Calculated properties

Compound	Space group	System	Method	DOS within ~0.4 eV of E_F [states/eV per atom]
tetragonal ordered MoGe0.75Si1.25	#99	neutral Si-site vacancy (site 2 of 5), 48-atom supercell	r2SCAN+D3(BJ)-ATM	0.264
monoclinic S2 Se5 Y5	#12	substitutional P impurity at the S site, 1 out of 6	r2SCAN meta-GGA	0.140